Calculated properties

Formula, Space group, Case, Method, Remark, Result
(10-10)-oriented wurtzite AlP surface, "P6_3mc, hexagonal", 10.0 Å film, HSE06@PBE, -, EA 3.54 eV
calcium magnesium nickel oxide CaMgNi4O8, "I-4, tetragonal", -, r2SCAN0, -, magnetic moment per atom 0.29 μ_B/atom
Bi3SbS3Te3, "Cm, monoclinic", -, PET-OMat-S (machine-learned potential), -, G_H 8.70 GPa; VRH Young's modulus 21.32 GPa
SrCuSb, P63/mmc, "(11-20) surface, 6.7 Å film", PET-OMAD-S (machine-learned potential), -, γ_surf 0.88 J m-2
HfSn3Se2S6, C2/m, -, PBE+D3(BJ), -, formation enthalpy -0.72 eV/atom
yttrium scandium indium nitride YSc2InN4, "P2/m, monoclinic", -, r²SCAN, -, unit-cell parameter a 5.665 Å; lattice parameter b 3.297 Å; unit-cell edge length c 5.725 Å
ordered Sb2S1.5Te1.5, -, "neutral S vacancy (VS) (3-fold site) in a sheet, 20-atom cell", GGA-PBE, -, IP 4.84 eV
Pt-Zn-Al compound Pt3Zn3Al2, "Pm, monoclinic", "neutral Pt vacancy (VPt) (site 2 of 3), 32-atom cell", r2SCAN+SOC, -, electronic density of states near the Fermi level (within about 0.4 eV) 0.271 states/eV per atom
Si3GeC2, Cc, "(010) surface, 15.1 Å film", rSCAN, doubtful: it includes the strain energy of another functional's geometry, γ_surf 1.48 J m-2
Zn2AsBr, "R3m, rhombohedral", -, HSE06, -, calculated E_g 0.29 eV
ordered NiCl1.5Br0.5, "C2/m, monoclinic", "2D sheet, 1 layer", rev-vdW-DF2, -, formation enthalpy -0.67 eV/atom
HfZrS4, C2/m, "sheet, 2 layers", PBE+D3(BJ), -, EA 5.31 eV
L12 Ni3Fe, Pm-3m, "(111) surface, 4.1 Å film", GGA-PBE, -, γ_surf 2.02 J m-2
SnSi4C3Ge2, "Cm, monoclinic", "neutral Si vacancy (VSi) (site 3 of 4), 30-atom cell, from the pure elements", LDA, -, formation energy 4.68 eV
MnFe3, P-6m2, "neutral Fe vacancy (next to 12 Fe), 36-atom cell, Mn-rich", GGA-PBE, -, formation energy 2.34 eV
CsKAgSbCl6, F-43m, -, HSE06, -, calculated E_g 2.26 eV